When α-Ga2O3 (R-3c) with Ge on 6.25% of the Ga sites (2.6×10²¹ cm⁻³) (periodic array of neutral dopants, at the undoped r2SCAN lattice, no spin-orbit coupling) is calculated with HSE06 on r2SCAN geometries (remark: not checked against measurements), the number of free electrons per dopant is 1 and the calculated band gap of the undoped host is 4.616 eV. We ran TASK on r2SCAN geometries on MgZnO2 (Pmc21) with Sb on 3.12% of the Zn sites (6.6×10²⁰ cm⁻³) (ordered alloy, periodic array of neutral dopants, at the undoped r2SCAN lattice, site symmetry m, no spin-orbit coupling) (remark: not checked against measurements; another form is close in energy, and other methods may prefer it; one dopant per cell can't show mixed charge states) and found that its number of free electrons per dopant is 1. We ran LAK on r2SCAN geometries on Zn2SnO4 (P4122) with Ce on 3.12% of the Zn sites (7.7×10²⁰ cm⁻³) (periodic array of neutral dopants, site beside 4 O, at the undoped r2SCAN lattice, no spin-orbit coupling) (remark: not checked against measurements; the relaxation didn't fully converge; one dopant per cell can't show mixed charge states) and found that its number of free electrons per dopant is 1. We ran TASK on r2SCAN geometries on MgZnO2 (Pmc21) with 12.5% of the Zn sites occupied by Ga (2.6×10²¹ cm⁻³) (chemically ordered alloy, periodic neutral impurities, r2SCAN lattice of the undoped host, spin-orbit coupling neglected) (remark: not checked against measurements) and found that its number of free electrons per dopant is 1. We ran r2SCAN meta-GGA on H-doped ZnO (P63mc, 1.39% of O sites substituted, 5.9×10²⁰ cm⁻³) (neutral dopants arranged periodically, fixed undoped r2SCAN cell, without spin-orbit interaction) (remark: not checked against measurements) and found that its number of free electrons per dopant is 1. When MgZnO2 (Pmc21) with 6.25% of the O sites occupied by Cl (2.6×10²¹ cm⁻³) (ordered alloy, periodic array of neutral dopants, site beside 2 Mg and 2 Zn, at the undoped r2SCAN lattice, site symmetry m, no spin-orbit coupling) is calculated with LAK on r2SCAN geometries (remark: not checked against measurements; another form is close in energy, and other methods may prefer it), the number of free electrons per dopant is 1. When anatase TiO2 (I41/amd) with H on 3.12% of the O sites (1.8×10²¹ cm⁻³) (periodic array of neutral dopants, at the undoped r2SCAN lattice, no spin-orbit coupling) is calculated with r2SCAN meta-GGA (remark: not checked against measurements), the number of free electrons per dopant is 1. We ran r2SCAN meta-GGA on MgZnO2 (Pmc21) with 12.5% of the Zn sites occupied by Al (2.6×10²¹ cm⁻³) (chemically ordered alloy, periodic neutral impurities, r2SCAN lattice of the undoped host, spin-orbit coupling neglected) (remark: not checked against measurements) and found that its number of free electrons per dopant is 1. When InSb (F-43m) with S on 3.12% of the Sb sites (4.5×10²⁰ cm⁻³) (periodic array of neutral dopants, at the undoped r2SCAN+rVV10 lattice, no spin-orbit coupling) is calculated with LAK on r2SCAN geometries (remark: not checked against measurements), the number of free electrons per dopant is 1. When cubic SrTiO3 (Pm-3m) with Ta on 6.25% of the Ti sites (1.0×10²¹ cm⁻³) (periodic array of neutral dopants, at the undoped r2SCAN lattice, no spin-orbit coupling) is calculated with LAK on r2SCAN geometries (remark: not checked against measurements; forms that distort the whole host were lower), the number of free electrons per dopant is 1. We ran HSE06 on r2SCAN geometries on ZnO (hexagonal, P63mc) with 2.78% Bi occupancy on the Zn site (1.2×10²¹ cm⁻³) (neutral dopants arranged periodically, fixed undoped r2SCAN cell, without spin-orbit interaction) (remark: not checked against measurements; one dopant per cell can't show mixed charge states) and found that its number of free electrons per dopant is 1. When InGaZnO4 (R3m) with Br on 2.78% of the O sites (1.4×10²¹ cm⁻³) (crystal with Ga and Zn in separate layers, periodic array of neutral dopants, site beside 1 Ga and 3 Zn, at the undoped r2SCAN lattice, site symmetry m, no spin-orbit coupling) is calculated with TASK on r2SCAN geometries (remark: not checked against measurements), the number of free electrons per dopant is 1. We ran TASK on r2SCAN geometries on Zr_Ga-substituted α-Ga2O3 (R-3c) at an Zr fraction of 1.56% on the Ga site, 6.5×10²⁰ cm⁻³ (neutral dopants arranged periodically, fixed undoped r2SCAN cell, without spin-orbit interaction) (remark: not checked against measurements) and found that its number of free electrons per dopant is 1. When diamond (Fd-3m) with As on 3.12% of the C sites (5.5×10²¹ cm⁻³) (periodic array of neutral dopants, at the undoped r2SCAN lattice, no spin-orbit coupling) is calculated with LAK on r2SCAN geometries (remark: not checked against measurements), the number of free electrons per dopant is 1. When CdS:In (wurtzite, P6₃mc) with In replacing 1.39% of the Cd atoms (2.8×10²⁰ cm⁻³) (periodically repeated neutral impurity, at the pure host's r2SCAN+rVV10 lattice constants, SOC not included) is calculated with LAK on r2SCAN geometries (remark: not checked against measurements), the number of free electrons per dopant is 1. When diamond (Fd-3m) with Sb_C defects at a concentration of 5.5×10²¹ cm⁻³ (site fraction 3.12%) (neutral dopants arranged periodically, fixed undoped r2SCAN cell, without spin-orbit interaction) is calculated with r2SCAN meta-GGA (remark: not checked against measurements), the number of free electrons per dopant is 1. When F_O-doped α-Ga2O3 (R-3c) at 2.08% O-site occupancy (1.3×10^21 cm^-3) (neutral dopants arranged periodically, fixed undoped r2SCAN cell, without spin-orbit interaction) is calculated with TASK on r2SCAN geometries (remark: not checked against measurements), the number of free electrons per dopant is 1. When R3m-structured InGaZnO4 with 4.9×10²⁰ Ge atoms per cubic centimeter in place of 4% of its Ga atoms (Ga/Zn layer-ordered crystal, periodic neutral dopants, pristine r2SCAN cell, no SOC) is calculated with TASK on r2SCAN geometries (remark: not checked against measurements), the number of free electrons per dopant is 1.